| crystal | symmetry | system | functional | remark | result |
|---|---|---|---|---|---|
| chromium solute at the Σ9 (114)[1-10] coincidence-site-lattice symmetric tilt boundary in bcc molybdenum | - | areal solute density 1/0.84 nm⁻² | DFT-r2SCAN | this method missed its lab check | segregation energy at the most stable site, relative to a substitutional site in bulk Mo (negative = favorable segregation) -0.73 eV |
| baddeleyite (zirconia) | - | Hf(Zr)-F(i) complex, charge state -1 | DFT-r2SCAN | such values missed their lab check, which had only other elements | defect-induced change in the 3d binding energy of one zirconium atom 2.4 Å from the center of the defect (initial-state model, relative to the perfect crystal) 0.18 eV; defect-induced change in the 3d binding energy of one zirconium atom 2.6 Å from the center of the defect (initial-state model, relative to the perfect crystal) -0.09 eV; defect-induced change in the 3d binding energy of one zirconium atom 4.0 Å from the center of the defect (initial-state model, relative to the perfect crystal) 0.00 eV; defect-induced change in the 3d binding energy of one zirconium atom 4.5 Å from the center of the defect (initial-state model, relative to the perfect crystal) -0.26 eV |
| N2H4 adsorbate on Ir(211) predosed with 1.6 hfac per square nanometre | - | 1.82 nm² cell, hfac: hexafluoroacetylacetonate | rev-vdW-DF2 | - | net Bader charge of the adsorbate 0.37 e; adsorbate-induced work function change -0.75 eV; top harmonic vibrational frequency of the adsorbed species 3379 1/cm |
| Al(N(CH3)2)2Cp adsorbed on the Al termination of NiAl(100) | - | - | r2SCAN+rVV10//rev-vdW-DF2 | the same calculation in rev-vdW-DF2 missed its lab check on binding energies; an adsorbate's ring lies on the surface, and has nearly left its metal | harmonic Gibbs free energy of adsorption at 10 Pa and 200 °C -2.74 eV; harmonic Gibbs free energy of adsorption at 10 Pa and 300 °C -2.35 eV; harmonic Gibbs free energy of adsorption at 10 Pa and 400 °C -1.97 eV |
| 5-layer stack of H-MoTe2 in AbA BcB CaC BcB CaC stacking | - | bottom-up stacking notation, uppercase anions | HSE06-D3(BJ) on r2SCAN+rVV10 geometries | not checked against measurements | electrostatic potential offset between vacuum plateaus (top minus bottom) -105.7 mV; out-of-plane 2D polarization (positive upward) -0.936 pC/m |
| cubic ZnS (F-43m) with Cl on 6.25% of the S sites (1.6×10²¹ cm⁻³) | - | periodic array of neutral dopants, at the undoped r2SCAN lattice | DFT-r2SCAN | not checked against measurements; rough, as the carriers share unlike valleys | mean Δa/a_0 (free cell) 0.684 %; linear lattice strain per unit dopant concentration 4.28 Å³; computed strain-induced band-gap shift (dopant lattice strain only) -0.095 eV |
| RhCp(cod)/O2 thermal ALD process for Rh on Rh(211) | - | doses: 10 Pa for 2 s then 100 Pa for 10 s, with 5 s purges, cod: 1,5-cyclooctadiene | a mean-field microkinetic model on r2SCAN+rVV10//rev-vdW-DF2 (worse than guessing on published processes) | this model missed its lab check; depends on steps whose barriers are unknown; every site acts as a step edge in the model; the precursor already loosens a ligand as it lands; the model has no sink for the precursor's carbon, so any that stays limits growth; crowding rests on a rough rule; saturation is unsure, as dense layers rebuild the surface; the slab's lower magnetic state isn't used; self-limited growth | net Rh loading per cycle at T = 300 °C 2.0 atoms/nm²; net Rh loading per cycle at T = 400 °C 2.0 atoms/nm² |
| lone Ga ad-atom directly on GaAs(110), with no layer in between | - | - | transition-state theory on HSE06//r2SCAN+rVV10 with r2SCAN+rVV10's prefactor | the same calculation in r2SCAN+rVV10 missed its lab check on barriers | site-to-site jump frequency per path along the easiest direction at 25 °C 5.6e+09 s⁻¹; site-to-site jump frequency per path along the easiest direction at 100 °C 1.8e+10 s⁻¹; site-to-site jump frequency per path along the easiest direction at 250 °C 6.5e+10 s⁻¹ |
| aqueous Ge–O cleavage reaction between F⁻ and Ge(OH)3-OSiH3 (a molecular model of the oxide of SiGe) | - | no further explicit solvent waters, etchant at 1 M, associative pathway | r2SCAN-D4/SMD//B3LYP-D4 | this method missed its lab check; the change with temperature is unreliable; with so few waters the barrier may be far off | log10 k (Eyring, per bond, k in s⁻¹, 80 °C, 1 M etchant) 2.8 |
| Al vacancy near the interface of SiO2 deposited on the polar faces of Al0.25Ga0.75N | - | depth 3.9 Å in Al0.25Ga0.75N, interface 2 = N-polar (000-1) Al0.25Ga0.75N meeting SiO2, 4 N nearest neighbours | DFT-HSE06 | one site in one model | net spin moment, q = -2 1 μ_B; nearest N–N spacing across the vacancy for q = -2 3.49 Å; largest Hirshfeld atomic magnetic moment, on N, in charge state -2 0.75 μ_B |
| F substituting for O in amorphous Al2O3 sandwiched between Ru(0001) electrodes | - | within the amorphous Al2O3 layer, d = 4.3 Å from the electrode's outermost plane, interface 1, 3 Al neighbours, 10.5×10¹³ cm^-2 | LAK | one site in one model; another form of the defect shifts it differently; only its sign was checked against measurements | Δφ_bn (positive if EWF rises) -1.09 eV |
| amorphous In-Zn oxide (In:Zn = 1:2) | - | Zn atom (bonded to 4 O; 2.90 Å from the defect) at an O vacancy (charge +2; the missing O was bonded to 1 In and 3 Zn; nearest metals Zn at 1.9 Å, Zn at 2.3 Å, In at 2.3 Å, Zn at 2.6 Å and Zn at 2.9 Å) | DFT-r2SCAN | not checked against measurements; a learned potential made the glass; without the cell's charged background, about 0.2 eV higher per unit of positive charge; with the core hole its sign may differ | ΔE_B(Zn 1s, initial state) with respect to the pristine-film Zn average -0.03 eV; Zn 1s BE shift (initial state only, same atom, defective minus pristine) 0.04 eV |
| vanadium aluminum carbide | P63/mmc, hexagonal | MAX phase, uniaxial tension along [2-1-10], all other stress components relaxed | DFT-r2SCAN | run without spin, though a magnetic state lies lower at the highest stress; past the first instability in r2SCAN | true stress at 20% tensile strain 33.4 GPa; true stress at 22.5% tensile strain 34.2 GPa; true stress at 25% tensile strain 34.2 GPa; true stress at 27.5% tensile strain 22.2 GPa |
| non-crystalline In–Ga–Zn oxide with [In]:[Ga]:[Zn] = 2:1:3 | - | Zn atom (bonded to 4 O; 3.98 Å from the defect) (the lower in coupling of 2 such) at an O vacancy (charge +2; the missing O was bonded to 3 In and 1 Zn; nearest metals In at 2.2 Å, Zn at 2.4 Å, In at 2.4 Å, In at 2.5 Å and Zn at 2.8 Å) | HSE06 on r2SCAN geometries | such values missed their lab check; a learned potential made the glass | ⁶⁷Zn C_Q 22.1 MHz |
| substitutional hydrogen on an oxygen site, H_O, in amorphous indium tin zinc oxide (In:Sn:Zn = 1:1:1) | - | site mean | HISS | a learned potential made the glass; not checked against measurements; in r2SCAN it would probably ionise first at some sites | ΔE‡ of the lowest-barrier hop from H on metal to hydroxyl, defect charge +1 1.44 eV; lowest saddle-point energy relative to the initial site for one H hop between metals, q = +1 2.18 eV |
| palladium silicide | P-62m, hexagonal | Cu(Si), most stable of the symmetry-inequivalent sites | RPBE on r2SCAN geometries | not checked against measurements | Cu impurity formation energy, referenced to bulk Cu and bulk Si 1.43 eV |
| C on Ga's site with added H near the interface of Si3N4 on the polar faces of GaN | - | distance from interface 1 5.7 Å, within GaN, (0001) Ga-face in contact with Si3N4 | HISS | one site in one model; shallow levels aren't counted; the passivant doesn't stay bonded at the defect | q(E_F = E_VBM), GaN 2 e; q(E_F = E_CBM), GaN 0.00 e |
| melt-quenched amorphous InGaZnO4 (quench rate 270 K/ps) | - | O atom (bonded to 1 In and 2 Ga; 3.25 Å from the defect) at an O vacancy with one H 2.7 Å away (charge -1; as H on metal; the missing O was bonded to 1 In, 1 Ga and 1 Zn; the metals nearest to the vacant site are In at 1.3 Å, Ga at 1.6 Å, Zn at 2.7 Å, In at 3.1 Å and Ga at 3.4 Å) | LAK on r2SCAN geometries | such values missed their lab check; a learned potential made the glass; metals trap two of the electrons, and in HSE06 such forms are almost never as stable as charge +1 | ¹⁷O QCC (C_Q) 4.92 MHz |
| initially clean buckled-dimer Si(100)-p(2×2) with 10.2 Cl atoms added per nm² | - | one impact of a neutral 25 eV Kr atom, normal incidence aimed 1.55 Å from one Cl and 1.81 Å from another, these lying 0.7 Å and 1.9 Å below the top respectively, slab at 0 K | DFT-r2SCAN | not checked against measurements; one trajectory, not a mean | E_final − E_initial (relaxed slab + outgoing species at rest vs. untouched slab + free projectile) 3.05 eV |
| reaction RuCp2* + O* → Ru(Cp)* + cyclo[CH(O)CHCHCHCH]* on Ru(10-15) precovered with 8.9 O per nm² | - | 1.69 nm² surface supercell | harmonic transition-state theory on r2SCAN+rVV10//rev-vdW-DF2 | the same calculation in rev-vdW-DF2 missed its lab check on clean surfaces' barriers; the layer rearranges into a higher form than its reference, and a lower one may exist; an adsorbate's ring lies on the surface, and has nearly left its metal; the layer rearranges into a lower form than its reference; the layer has a lower arrangement that the search missed; the barrier may be far too high, as the path may not begin at the reactant's lowest pose; the search may have missed a lower arrangement of the layer; the barrier may be too low, as DFT didn't follow the whole path; a lower path may have been missed; only an estimate, as no saddle converged; may be too fast, as any rise to the separated fragments isn't counted | log10 k_fwd (s⁻¹ per site, unit coverages) at 200 °C -16.0; log10 k_fwd (s⁻¹ per site, unit coverages) at 300 °C -10.8; log10 k_fwd (s⁻¹ per site, unit coverages) at 400 °C -7.2 |
| amorphous GaZnO_x (Ga/Zn = 1/1) | - | Ga atom (bonded to 4 O at 1.82 to 1.88 Å) (the lower in coupling of 2 such), defect-free quenched configuration #7 | HSE06 on r2SCAN geometries | such values missed their lab check; a learned potential made the glass | C_Q(⁷¹Ga) -14.3 MHz |
| unfunctionalized (10-10) face of ZnO in the wurtzite structure | - | C atom (in C6H14N; bonded to 3 H and C; one of 4 alike) of the adsorbed product of the step SiH3* → SiH2* + H* (earlier: SiH3(NiPr2) dissociates at its bond to NiPr2), adsorbate coverage of 0.75 per nm² | HSE06 ΔSCF on r2SCAN+rVV10 geometries | not checked against measurements; the product may have lower forms | chemical shift ΔE_b of the carbon 1s binding energy relative to carbon bonded to 3 hydrogen atoms and to carbon in SiH3(NiPr2) vapour -1.04 eV |
| 4H-silicon carbide | - | Nb(Si), 4H polytype, quasi-cubic Si site, q = 0, spin moment 1 μ_B | DFT-r2SCAN | rough, as its electronic state depends on the k-points | Nb off-site displacement Δr 0.14 Å |
| Ga2O3 in the amorphous state | - | Ga atom (bonded to 4 O at 1.79 to 1.87 Å), defect-free quenched configuration #7 | DFT-r2SCAN | such values missed their lab check; a learned potential made the glass | C_Q(⁷¹Ga) -19.1 MHz; asymmetry parameter of the nuclear quadrupole interaction 0.36 |
| zinc-blende SiGe | - | C(Si)-H(i) complex, ordered compound, not a random alloy, M_tot(q = +1) = 0 μB, M_tot(q = 0) = 1 μB | DD-r2SCAN | the same atoms are lower as another defect | donor level (+/0) above E_v 0.08 eV; donor level (+/0) below E_c 1.02 eV |
| clean GaN(10-10) surface | - | surface Ga atom (bonded to 3 N, and to Cl of the adsorbate; 0.1 Å below the adsorbate-free surface's top heavy atom; one of 2 alike) beside intact adsorbed HfCl4, adsorbate coverage of 1.01 per nm² | r2SCAN+rVV10 | - | length of the shortest gallium–nitrogen bond 1.89 Å; longest Ga-N bond distance 1.94 Å; d(Ga–Cl_ads) 2.36 Å |
| hydroxylated α-Al2O3(0001) (15.3 bridging OH/nm²) | - | surface O atom (bonded to H and 2 Al, and to Al of the adsorbate; 0.1 Å above the adsorbate-free surface's top heavy atom; one of 2 alike) beside the adsorbed product of the step O-H* + AlBr3 → O-AlBr2* + HBr, adsorbate coverage of 0.73 per nm² | r2SCAN+rVV10 | the product may have lower forms | length of the O–H bond 0.98 Å; length of the shortest oxygen–aluminum bond 1.89 Å; longest O-Al bond distance 2.21 Å; d(O–Al_ads) 1.90 Å |
| zb-GaN with 2.08% As on the anion sublattice | - | fully relaxed Ga48N47As supercell | DFT (LDA) | not checked against measurements | ΔE vs. wurtzite (B4) 8.0 meV per formula unit |
| Rh atom inserted into amorphous LaAlO3 | - | charge -1, Fermi level at the gap centre, ⟨lowest-energy site⟩ averaged over the simulation cells | PBEsol on r2SCAN geometries | not checked against measurements; a learned potential made the glass | solution energy relative to bulk Rh 2.90 eV; solution energy referenced to the isolated Rh atom -3.77 eV |
| layered hexagonal AlN alloyed with Li and Ti (8.33% and 16.7% of the cation sublattice, respectively), flat layers imposed | - | σ = 0, single SQS configuration, Al36Ti8Li4N48 | DFT-PBEsol | not checked against measurements | ΔE vs. wurtzite (B4) 42.5 meV per formula unit |
| the reaction SiH3CH3* → CH3* + SiH3* on Si-terminated Mo3Si(110) precovered with 7.4 CH3 per nm² | - | 1.35 nm² cell | r2SCAN+rVV10//rev-vdW-DF2 | the same calculation in rev-vdW-DF2 missed its lab check on clean surfaces' barriers; the layer has a lower arrangement that the search missed; the layer rearranges into a higher form than its reference, and a lower one may exist | E_a,app (from the gas-phase reactant) 0.44 eV; ΔΔE_TS (covered − clean, each vs. gas phase) 1.10 eV |
| OH-terminated bixbyite Y2O3(111) with a bridging OH density of 3.1 nm⁻² | - | Cl atom (in Cl3Hf; bonded to Hf; accepting an H bond from O) of reacted HfCl4 (split into Cl3Hf (on O and Y) and Cl (on Y)), adsorbate coverage of 0.52 per nm² | PBEsol ΔSCF on r2SCAN+rVV10 geometries | not checked against measurements; other products may be lower | Cl 2p3/2 core-electron binding energy shift (ΔCEBE) relative to Cl bound to Hf in an isolated HfCl4 molecule -3.89 eV |